Calculations on CdMgO$_2$ [P4/mmm] with MACE-MPA-0 (machine-learned potential) yield a stiffness matrix element C44 of 69.50 GPa, a ν$_{VRH}$ of 0.300, a longitudinal wave velocity of the polycrystalline aggregate of 6.169 km s⁻¹, an aggregate shear-wave velocity V$_S$ of 3.299 km s⁻¹ and a Debye temperature from elastic constants of 479.3 K.